Calculated properties

Compound & System & Functional & Remark & Result \\
\hline
corundum (Al$_2$O$_3$) & interstitial Al (Al$_\text{i}$), charge -2, spin 1/2, about C3 symmetry, nucleus: Al with 6 O at 2.00 to 2.14 Å, 2.41 Å from the atom with the most spin & HSE & the state is in doubt & ²⁷Al nuclear quadrupole coupling constant (NQCC) -13.5 MHz; η$_Q$ 0.00; atomic spin population (Voronoi partitioning) 0.015 electrons; integrated s spin density inside the atomic PAW sphere 0.006 electrons; integrated p spin density inside the atomic PAW sphere 0.003 electrons; d-projected spin magnetization within the atom's PAW sphere 0.001 electrons \\
AlN & interstitial N (N$_\text{i}$), charge +1, spin 1, about Cs symmetry, nucleus: Al with 4 N at 1.87 to 1.90 Å, 4.46 Å from the atom with the most spin, mean of 2 alike & PBEsol on HSE06 geometries & - & ²⁷Al nuclear quadrupole coupling constant (NQCC) -2.73 MHz; atomic spin population (Voronoi partitioning) 0.005 electrons \\